GeSb2Te4, neutral Ge vacancy (VGe) in a sheet, 28-atom cell by DFT-r2SCAN (remark: doubtful) => total spin magnetic moment of the cell 0.211 Bohr magnetons, largest on-site spin moment 0.020 Bohr magnetons